First-principles data

We ran LDA on MoIr3Co2 (C2/m) and found that its computed bandgap is 0.00 eV. We ran MS-PBEl on Bi2SbTe4 (Imma) and found that its computed bandgap is 0.00 eV.